DFT results

Compound & Space group & Case & Theory & Result \\
\hline
Pd-Au-Al compound Pd4AuAl & C2/m & - & r2SCAN+SOC & D(E) averaged from about 0.4 eV below to about 0.4 eV above EF 0.505 states/eV per atom \\
gamma2-Mn5Al8 & R3m & Ir substituting for Mn (next to 3 Al and 9 Mn), 1 in 10 & DFT (r2SCAN) & D(E) averaged from about 0.4 eV below to about 0.4 eV above EF 0.530 states/eV per atom; spin polarization near EF -27.98 %; largest atomic spin magnetic moment 3.307 μ_B \\
In3AsSb2 & P1 & Ge_In defect (next to 3 As, 2 In and 1 Sb), on 1 of 18 sublattice sites & hybrid DFT (HSE06) & D(E) averaged from about 0.4 eV below to about 0.4 eV above EF 0.304 states/eV per atom \\
permingeatite (Cu3SbSe4) & - & Hg_Cu defect (site 2 of 2), on 1 of 12 sublattice sites & optB88-vdW & D(E) averaged from about 0.4 eV below to about 0.4 eV above EF 0.385 states/eV per atom \\
Ta6Ni7 & R-3m & - & DFT (LDA) & D(E) averaged from about 0.4 eV below to about 0.4 eV above EF 1.014 states/eV per atom \\
A15 Nb3Pt & Pm-3n & W_Nb defect, on 1 of 24 sublattice sites & AM05 & D(E) averaged from about 0.4 eV below to about 0.4 eV above EF 1.098 states/eV per atom \\
GeSi4C2 & Cm & Al_Si defect (site 5 of 8), on 1 of 24 sublattice sites & hybrid DFT (HSE06) & D(E) averaged from about 0.4 eV below to about 0.4 eV above EF 0.146 states/eV per atom \\
TiPt5P & P4/mmm & - & mBEEF & D(E) averaged from about 0.4 eV below to about 0.4 eV above EF 0.548 states/eV per atom \\
Cs4Mg2Pb2As3P & Fmm2 & - & hybrid DFT (HSE06) & D(E) averaged from about 0.4 eV below to about 0.4 eV above EF 0.166 states/eV per atom \\
LaZr2Ir2 & I4/mmm & neutral Zr vacancy, 25-atom cell & hybrid DFT (HSE06) & D(E) averaged from about 0.4 eV below to about 0.4 eV above EF 0.698 states/eV per atom \\
Sr2PtNi3Sb4 & P-4m2 & neutral Pt-on-Sb antisite (site 2 of 3), 30-atom cell & hybrid DFT (HSE06) & D(E) averaged from about 0.4 eV below to about 0.4 eV above EF 0.428 states/eV per atom \\
Hf2Al2Si2C5 & R3m & - & DFT (r2SCAN) & D(E) averaged from about 0.4 eV below to about 0.4 eV above EF 0.137 states/eV per atom \\